DFT results

When GeSnO4 [C2] is calculated with DFT-PBEsol, the mean distance from Sn to its 4 nearest neighbours is 1.955 Å.
When ordered Sn$_{0.5}$Si$_{0.5}$O$_2$ [C2, no. 5] is calculated with DFT-PBE, the mean distance from Sn to its 4 nearest neighbours is 1.957 Å.
When GeSi$_4$Sn [C222$_1$, no. 20] is calculated with DFT-r2SCAN, the mean distance from Sn to its 4 nearest neighbours is 2.564 Å.
When O$_6$Sn$_2$Ti [C222, no. 21] is calculated with DFT-PBE, the mean distance from Sn to its 4 nearest neighbours is 1.954 Å.